| Formula | Space group | Functional | Result |
|---|---|---|---|
| ZnCaSr2 | No. 44 | r²SCAN | field gradient Vzz (Ca) 1.96 ×10²¹ V/m²; field gradient's asymmetry (Ca) 0.05; quadrupole coupling size (Ca) 1.93 MHz; highest NQR line (Ca) 0.414 MHz; field gradient Vzz (Zn) -1.34 ×10²¹ V/m²; field gradient's asymmetry (Zn) 0.35 |
| MgPt2Zn5 | Immm | r²SCAN | field gradient Vzz (Pt) 4.02 ×10²¹ V/m²; field gradient's asymmetry (Pt) 0.44 |
| AuPd3Ca2As4 | No. 115 | r²SCAN | field gradient Vzz (Au) -0.86 ×10²¹ V/m²; field gradient's asymmetry (Au) 0.00 |
| GaInAu2Sr | No. 119 | r²SCAN | field gradient Vzz (Au) -10.3 ×10²¹ V/m²; field gradient's asymmetry (Au) 0.09 |
| CuPtLa2 | No. 11 | r²SCAN | field gradient Vzz (Pt) 19.0 ×10²¹ V/m²; field gradient's asymmetry (Pt) 0.26 |
| IrBa3 | No. 193 | r2SCAN+rVV10 | field gradient Vzz (Ba) 3.78 ×10²¹ V/m²; field gradient's asymmetry (Ba) 0.06; quadrupole coupling size (Ba) 21.6 MHz; highest NQR line (Ba) 10.8 MHz; field gradient Vzz (Ir) -2.18 ×10²¹ V/m²; field gradient's asymmetry (Ir) 0.00 |
| NbI3 | No. 15 | r2SCAN+rVV10 | field gradient Vzz (Nb) -10.4 ×10²¹ V/m²; field gradient's asymmetry (Nb) 0.84; quadrupole coupling size (Nb) 80.7 MHz; highest NQR line (Nb) 12.7 MHz |
| Au2CoLa5 | No. 55 | r²SCAN | field gradient Vzz (Au) 27.2 ×10²¹ V/m²; field gradient's asymmetry (Au) 0.60 |
| AuIrMg2 | No. 123 | r²SCAN | field gradient Vzz (Ir) 3.77 ×10²¹ V/m²; field gradient's asymmetry (Ir) 0.00 |
| V4AuSiC2 | P-6m2 | r²SCAN | field gradient Vzz (Au) -20.3 ×10²¹ V/m²; field gradient's asymmetry (Au) 0.00; quadrupole coupling size (Au) 269 MHz; highest NQR line (Au) 134 MHz |
| Al4Ga3AuCa2 | No. 115 | r²SCAN | field gradient Vzz (Au) -18.6 ×10²¹ V/m²; field gradient's asymmetry (Au) 0.00 |
| Hf2NiIr | P21/m | r²SCAN | field gradient Vzz (Ir) 25.0 ×10²¹ V/m²; field gradient's asymmetry (Ir) 0.05 |
| C7H19Cl2IrOP2 | No. 7 | r2SCAN+rVV10 | field gradient Vzz (Ir) -25.8 ×10²¹ V/m²; field gradient's asymmetry (Ir) 0.35; quadrupole coupling size (Ir) 510 MHz; highest NQR line (Ir) 260 MHz; field gradient Vzz (O) -0.42 ×10²¹ V/m²; field gradient's asymmetry (O) 0.56 |
| BaSnAs2 | I4/mcm | r2SCAN+rVV10 | field gradient Vzz (Sn) -1.56 ×10²¹ V/m²; field gradient's asymmetry (Sn) 0.00 |
| InAuMg3 | No. 12 | r²SCAN | field gradient Vzz (Au) 7.37 ×10²¹ V/m²; field gradient's asymmetry (Au) 0.23; quadrupole coupling size (Au) 97.5 MHz; highest NQR line (Au) 49.1 MHz |
| Ir3Mn | No. 194 | r²SCAN | field gradient Vzz (Mn) 0.50 ×10²¹ V/m²; field gradient's asymmetry (Mn) 0.80; field gradient Vzz (Ir) -4.30 ×10²¹ V/m²; field gradient's asymmetry (Ir) 0.46 |
| Ba4AgGa | P4/mmm | r2SCAN+rVV10 | field gradient Vzz (Ag) 2.14 ×10²¹ V/m²; field gradient Vzz (Ga) -1.48 ×10²¹ V/m²; quadrupole coupling size (Ga) 6.10 MHz; highest NQR line (Ga) 3.05 MHz |
| IrMgLa2Ca | No. 123 | r²SCAN | field gradient Vzz (Ir) -52.9 ×10²¹ V/m²; field gradient's asymmetry (Ir) 0.00; quadrupole coupling size (Ir) 1044 MHz; highest NQR line (Ir) 522 MHz |
| PtRuTa2 | No. 12 | r²SCAN | field gradient Vzz (Pt) -8.50 ×10²¹ V/m²; field gradient's asymmetry (Pt) 0.45 |
| InIrMg2Ba | No. 123 | r²SCAN | field gradient Vzz (Ir) -7.29 ×10²¹ V/m²; field gradient's asymmetry (Ir) 0.00; quadrupole coupling size (Ir) 144 MHz; highest NQR line (Ir) 71.9 MHz |
| AgAu2Sn4 | C2/m | r²SCAN | field gradient Vzz (Au) 7.51 ×10²¹ V/m²; field gradient's asymmetry (Au) 0.05; quadrupole coupling size (Au) 99.4 MHz; highest NQR line (Au) 49.7 MHz |
| Pt2MnTa | No. 123 | r²SCAN | field gradient Vzz (Ta) 0.70 ×10²¹ V/m²; quadrupole coupling size (Ta) 53.3 MHz; highest NQR line (Ta) 11.4 MHz |
| Sn2HgBr6 | No. 12 | r2SCAN+rVV10 | field gradient Vzz (Hg) -17.5 ×10²¹ V/m²; field gradient's asymmetry (Hg) 0.24; quadrupole coupling size (Hg) 164 MHz; highest NQR line (Hg) 82.7 MHz |
| AuScSi | No. 189 | r²SCAN | field gradient Vzz (Au) -9.85 ×10²¹ V/m²; field gradient's asymmetry (Au) 0.89 |